Computed values

PET-OMat-S (machine-learned potential) predicts that Rb₂Ge₂Br₃I₃ [Pmmm, #47] (at 1.5 GPa) has an average volume per atom of 36.3 Å^3/atom.